According to PBEsol, ordered Cd0.4Zn0.6Se0.1S0.3Te0.6 (space group Cm) has a ΔH_mix relative to Cd2Zn3S2Te3 (R3m) and Cd2Zn3Se2Te3 (R3m) of -5.117 meV atom⁻¹.